DFT results

r²SCAN run on WSi2 (C11b), (114)[1-10] symmetric tilt GB, Mg on Si site, on the Si site under the strongest compression, 1 solute/0.82 nm² (remark: not checked against measurements) finished: E_seg relative to a substitutional site in bulk WSi2 (negative if bound) = 0.28 eV